First-principles data

As measured, ZnO (P63mc) has an electron affinity of 4.3 eV (quoted as conduction band energy). We ran DFT (LDA) on the (110) ZnO surface (F-43m) (t_film = 6.4 Å) and found that its electron affinity χ is 4.96 eV.
We ran MACE-MPA-0 (machine-learned potential) on Ga5P3As2 (R3m) and found that its atomic volume is 21.9 Å³ per atom.
When the (11-20) YCoO3 surface (R-3c) (t_film = 10.7 Å) is calculated with DFT (LDA), the ionization potential is 5.55 eV.
We ran DFT (r2SCAN) on a neutral O vacancy (next to 1 Hf, 1 Ti and 1 Zr) in HfTiZr2O8 (C222) (36-atom cell) and found that its average outward relaxation of the first-neighbor shell around the defect is 0.023 Å and its largest displacement magnitude among host-lattice atoms is 0.102 Å.
We ran DFT-PBE on the (010) surface of TaNbC2 (C2/m) (7.9 Å film) and found that its workfunction is 3.90 eV.
When the (100) surface of ZrTiSi2 (Pmn21) (5.5 Å film) is calculated with DFT-PBEsol, the workfunction is 3.93 eV.
When Sc4InN5 (R-3m) is calculated with PET-OMAD-S (machine-learned potential), the atomic volume is 11.4 Å³ per atom.
When a neutral C interstitial in rock salt ZrN (supercell of 32 atoms) is calculated with DFT-PBE, the largest displacement magnitude among host-lattice atoms is 1.379 Å.
When a neutral Sc monovacancy (site 3 of 3) in B-type Sc2O3 (C2/m) (Sc-rich environment, 45 atoms per supercell) is calculated with DFT-PBEsol (remark: doubtful: it includes the strain energy of another functional's geometry), the defect formation enthalpy ΔHf is 12.81 eV.
We ran MACE-MPA-0 (machine-learned potential) on MgBi2O6 (Pmn2_1) and found that its enthalpy of formation is -1.31 eV/atom.
We ran DFT-PBEsol on the (010) YIn2N3 surface (Immm) (t_film = 4.8 Å) and found that its mean nearest-neighbour distance is 2.308 Å, its film thickness (nucleus to nucleus) is 2.449 Å and its shortest nearest-neighbor distance is 2.308 Å.
When ZrSe2 (P-3m1) is calculated with PBE+D3(BJ), the atomic volume is 24.3 Å³ per atom.
When substitutional Te on the Br site (next to 6 Sb) in Sb4As3Br3 (P-1) (on 1 of 9 sublattice sites) is calculated with r²SCAN+D4, the density of states within about 0.4 eV of the Fermi energy is 0.213 states/eV per atom.
When a neutral H interstitial in GeSiO4 (Cmmm) (relative to the pure elements, supercell of 24 atoms) is calculated with PBEsol+D3(BJ) (remark: doubtful: it includes the strain energy of another functional's geometry), the defect formation enthalpy ΔHf is 2.41 eV.
We ran hybrid DFT (HSE06) on a neutral Ca monovacancy (site 1 of 3) in rhombohedral Ca3SiO5 (R3m) (supercell of 27 atoms) and found that its computed largest spacing between adjacent energy levels near the Fermi level is 3.426 eV, its computed HOMO-LUMO gap is 0.867 eV, its total spin moment per cell is 2 Bohr magnetons and its max. atomic spin moment ms is 0.790 Bohr magnetons.
In experiments on undoped CdCr2Se4 (spinel, Fd-3m), the band gap is 1.3 eV (298 K, approximate). When Ga substituting for Cd in CdCr2Se4 (I41/amd) (1 in 4) is calculated with DFT (r2SCAN) (remark: doubtful: the moment doesn't fit the electron count, so bands are partly filled on this k-mesh), the computed largest spacing between adjacent energy levels near the Fermi level is 0.631 eV and the computed HOMO-LUMO gap is 0.000 eV.
We ran DFT-PBE on the (010) surface of HfTiSi2 (Pmc21) (10.3 Å film) and found that its γ_surf is 2.35 J/m².
We ran DFT-PBE on the (111) Ag3Zn surface (Pm-3m) (t_film = 9.2 Å) and found that its computed bandgap energy is 0.00 eV.
We ran DFT-PBE on the (100) WGeSi surface (I4mm) (t_film = 8.2 Å) and found that its γ_surf is 2.22 J/m².
When the (001) B20 PtAl surface (t_film = 7.4 Å) is calculated with DFT (r2SCAN), the workfunction is 4.58 eV.
We ran DFT-PBEsol on the (11-20) surface of CuPt-ordered Ga2AsSb (R3m) (4.2 Å film) and found that its electron affinity χ is 3.84 eV.
We ran PET-MAD-S 1.6 (machine-learned potential) on In2Ga2As3Sb (Pmm2) and found that its enthalpy of formation is -0.33 eV/atom.
We ran PET-OMat-S (machine-learned potential) on a neutral C monovacancy in Ca2Si3C (R32) (relative to the pure elements, supercell of 24 atoms) and found that its defect formation enthalpy ΔHf is -0.69 eV.
We ran DFT (LDA) on Sb substituting for Te (site 1 of 2) in In3GaTe2Se2 (P3m1) (1 in 8) and found that its computed HOMO-LUMO gap is 0.000 eV.